Simulation summary

| compound | symmetry | method | mass per unit volume [g/cm³] | energy above the convex hull of competing phases [meV atom⁻¹] | crystal binding energy relative to isolated atoms [eV per atom] |
|---|---|---|---|---|---|
| pyrite-type MgSe2 | Pa-3 | r2SCAN+rVV10 | 4.53 | -23 | 3.40 |